First-principles data

Compound & Symmetry & Functional & Lowest Γ-point phonon frequency excluding acoustic modes (imaginary reported as negative) [1/cm] \\
\hline
CdMnS2 & Cm & PET-OMat-S+D3(BJ) (machine-learned potential) & 43.16 \\